Computed values

According to PBEsol, the band of the Zr-O stretch of OH bonded to Zr (the higher in wavenumber of 2 such; one mode per cell) at the reacting site before the step Zr-O-H* + Hf(NMe2)4 → Zr-O-Hf(NMe2)3* + HNMe2 (earlier: ZrCl4 binds at O-H and loses Cl as HCl, then H2O replaces the grafted group's Cl with OH, releasing HCl (three times)) on α-cristobalite SiO₂(101) surface with 4.9 single silanol groups per nm² (A_cell = 1.6 nm²) (remark: such values missed their lab check in r2SCAN+rVV10; less sure, as it couples to atoms that were held) has a harmonic wavenumber of 703 cm-1.
At the PBEsol on HSE06 geometries level, a scandium substitutional on hafnium in HfZrO₄ [Pc, monoclinic] (polar orthorhombic phase, Hf and Zr in alternate (001) planes, charge +1, spin 1, about C1 symmetry, nucleus: Zr with 7 O at 2.10 to 2.24 Å, 2.16 Å from the atom with the most spin) (remark: a lower, rearranged state exists) shows a quadrupole coupling eQVzz/h of ⁹¹Zr of 12.8 MHz and a net spin on the atom (in its Voronoi cell) of -0.013 electrons.
At the DD-r²SCAN level, iron at a substitutional site in cubic diamond (C) (lowest-energy configuration for each charge state) shows a transition level above valence band (0/-1) of 4.12 eV, a pressure coefficient of the transition level's height above the valence band (0/-1) of 5 meV/GPa and a pressure coefficient of the transition level's depth below the conduction band (0/-1) of 0 meV/GPa.
At the r²SCAN+rVV10 level, a surface Al atom (bonded to F and 3 N; 1.7 Å below the adsorbate-free surface's top heavy atom) beside intact adsorbed SiH4 on (0001)-oriented AlN with three-quarters of a monolayer of fluorine atoms, referenced to the topmost aluminum layer (surface concentration Γ = 1.00 nm⁻²) (remark: the slab has an unscreened polarization field; a bond of the surface opens) shows a bond length Al-F of 1.66 Å, a shortest bond length Al-N of 1.90 Å and a longest bond length Al-N of 1.92 Å.
At the DD-PBE0 on HSE06 geometries level, a mercury substitutional on silicon in 4H-SiC (4H polytype, charge +1, spin 3/2, on the hexagonal site of Si, about C3v symmetry, nucleus: Si with 4 C at 1.86 to 1.88 Å, 1.86 Å from the atom with the most spin, mean of 3 alike, the higher in isotropic coupling's size of 2 such) shows a net spin on the atom (in its Voronoi cell) of 0.010 electrons.
According to RPBE//rev-vdW-DF2, the reaction Ir(Me-amd)(CO)2* → Ir(CH3NC(CH3)NCH2)(CO)2* + H* on Ir(111) precovered with 1.9 Me-amd per nm² (1.61 nm² cell, Me-amd: N,N'-dimethylacetamidinate) has an energy of the transition state relative to the gas-phase reactant of 0.98 eV and an energy of the transition state less that on the clean surface, both relative to the gas of 1.16 eV.
According to HSE06, a complex of an indium substitutional on hafnium and interstitial copper in baddeleyite-type HfO₂ (charge -1, spin 1/2, about C1 symmetry, nucleus: O with 1 Cu at 1.97 Å, 2 Hf at 2.07 to 2.12 Å and 1 In at 2.20 Å, 1.97 Å from the atom with the most spin) (remark: this charge is never the stable one) has an isotropic ¹⁷O hyperfine coupling a of -30.8 MHz, an axial ¹⁷O hyperfine coupling b (A∥ = a + 2b) of -12.9 MHz, a quadrupole coupling eQVzz/h of ¹⁷O of -2.28 MHz, a field-gradient asymmetry η of 0.30, a net spin on the atom (in its Voronoi cell) of 0.076 electrons and a net s spin on the atom (in its PAW sphere) of 0.004 electrons.
According to RPBE//rev-vdW-DF2, (CH₃)₂NNH₂ adsorbed on Ru(0001) with a precoverage of 9.8 CO nm⁻² (lateral cell area: 1.02 nm²) (remark: the same calculation in rev-vdW-DF2 missed its lab check on clean surfaces; the layer rearranges into a higher form than its reference, and a lower one may exist) has an adsorption energy (negative if bound) of 0.85 eV and a change in adsorption energy from the clean surface (positive if weaker) of 1.34 eV.